amorphous Sn51Zn49 oxide by r2SCAN with HSE06's shift (remark: a learned potential made the glass) -> n(633 nm) 2.060
amorphous InSiGeO$_x$ (In:Si:Ge = 57:28:15) by r2SCAN with HSE06's shift (remark: a learned potential made the glass) -> computed Tauc band gap 3.21 eV, n(633 nm) 1.870